1. the gas-phase dissociative electron attachment e⁻ + YCl2(OtBu) → YCl2 + OtBu⁻: CCSD(T)//ωB97X-D3(BJ) (remark: not checked against measurements) thermochemical threshold at 0 K 3.42 eV
2. the gas-phase ion-pair formation e⁻ + MnCp(CO)(OH2) → MnCp(CO)⁻ + H2O⁺ + e⁻: ωB97M-V//ωB97X-D3(BJ) (remark: not checked against measurements; a ground state's spin is unsure; spin-contaminated) thermochemical threshold at 0 K 12.28 eV
3. gas-phase dissociative ionization e⁻ + Ge(NH2)(dmamp) → Ge(dmamp) + NH2⁺ + 2 e⁻, dmamp: 1-dimethylamino-2-methyl-2-propoxo: ωB97M-V//ωB97X-D3(BJ) (remark: not checked against measurements) thermochemical threshold at 0 K 14.63 eV
4. gas-phase dissociative electron attachment e⁻ + PdCl2(cod) → PdCl(cod) + Cl⁻, cod: 1,5-cyclooctadiene: r²SCAN-D4//ωB97X-D3(BJ) (remark: not checked against measurements) thermochemical threshold at 0 K -0.45 eV
5. gas-phase dissociative ionization e⁻ + Mo(NtBu)(NMe2)2 → Mo(NtBu)(NMe2) + NMe2⁺ (rearranged) + 2 e⁻: B2GP-PLYP-D3(BJ)//ωB97X-D3(BJ) (remark: not checked against measurements; a ground state's spin is unsure) thermochemical threshold at 0 K 9.17 eV
6. gas-phase dissociative ionization e⁻ + Se(NEtMe)2 → Se(NEtMe) + NEtMe⁺ (rearranged) + 2 e⁻: CCSD(T)//ωB97X-D3(BJ) (remark: not checked against measurements) thermochemical threshold at 0 K 7.09 eV
7. gas-phase ion-pair formation e⁻ + Cu(acac)(py) → Cu(py)⁺ + acac⁻ + e⁻, acac: acetylacetonato, py: pyridine: PBE0-D3(BJ)//ωB97X-D3(BJ) (remark: not checked against measurements) thermochemical threshold at 0 K 6.79 eV
8. gas-phase dissociative ionization e⁻ + P(NMe2)2 → P(NMe2) + NMe2⁺ (rearranged) + 2 e⁻: ωB97M-V//ωB97X-D3(BJ) (remark: not checked against measurements) thermochemical threshold at 0 K 8.47 eV
9. gas-phase dissociative ionization e⁻ + CoCp(SMe2) → Co(SMe2)⁺ + Cp + 2 e⁻: B2GP-PLYP-D3(BJ)//ωB97X-D3(BJ) (remark: not checked against measurements) thermochemical threshold at 0 K 9.46 eV
10. gas-phase dissociative ionization e⁻ + Mn(OH)(Me-amd) → Mn(Me-amd)⁺ + OH + 2 e⁻, Me-amd: N,N'-dimethylacetamidinato: PBE0-D3(BJ)//ωB97X-D3(BJ) (remark: not checked against measurements) thermochemical threshold at 0 K 10.24 eV
11. gas-phase ion-pair formation e⁻ + MoCl3(NCMe)2 → MoCl3(NCMe)⁻ (rearranged) + MeCN⁺ + e⁻, NCMe: acetonitrile: r²SCAN-D4//ωB97X-D3(BJ) (remark: not checked against measurements) thermochemical threshold at 0 K 10.21 eV
12. gas-phase dissociative electron attachment e⁻ + S(OH)(OtBu) → S(OH) + OtBu⁻: r²SCAN-D4//ωB97X-D3(BJ) (remark: not checked against measurements) thermochemical threshold at 0 K 0.93 eV
13. gas-phase dissociative ionization e⁻ + ScCl2(OSiMe3) → ScCl2⁺ + OSiMe3 + 2 e⁻: CCSD(T)//ωB97X-D3(BJ) (remark: not checked against measurements) thermochemical threshold at 0 K 13.23 eV
14. the gas-phase dissociative electron attachment e⁻ + InMe(Me-amd) → InMe + Me-amd⁻, Me-amd: N,N'-dimethylacetamidinato: CCSD(T)//ωB97X-D3(BJ) (remark: not checked against measurements) thermochemical threshold at 0 K 0.23 eV
15. gas-phase dissociative ionization e⁻ + As(SMe)3 → As(SMe)2 + SMe⁺ (rearranged) + 2 e⁻: B2GP-PLYP-D3(BJ)//ωB97X-D3(BJ) (remark: not checked against measurements) thermochemical threshold at 0 K 10.36 eV
16. gas-phase dissociative electron attachment e⁻ + SbH2(OtBu) → SbH2 + OtBu⁻: r²SCAN-D4//ωB97X-D3(BJ) (remark: not checked against measurements) thermochemical threshold at 0 K 0.81 eV